Computed values

According to EAM (force field), tetragonal Ni₈Zr₇Ti (No. 139) has a bulk elastic modulus of 131 GPa.
According to HSE06, tetragonal Co₅Cu₂Al₇ (No. 123) has a bulk elastic modulus of 172 GPa.
According to r²SCAN, monoclinic Ba₂Mg₂BiSbH₂ (No. 11) has a bulk elastic modulus of 32 GPa.
According to PET-OMat-S (machine-learned potential), hexagonal La₂PdNiSb₂ (No. 187) has a bulk elastic modulus of 78 GPa.
According to r²SCAN, orthorhombic LaNi₂Ga₅ (No. 71) has a bulk elastic modulus of 100 GPa.
At the SevenNet-l3i5 (machine-learned potential) level, Cr3B2 (P4/mbm) shows a bulk elastic modulus of 300 GPa.
According to PET-OMAD-S (machine-learned potential), Rb2MgClBr3 (Immm) has a bulk elastic modulus of 19 GPa.
At the r²SCAN level, YSc3GeBiTe2 (Pm) shows a bulk elastic modulus of 66 GPa.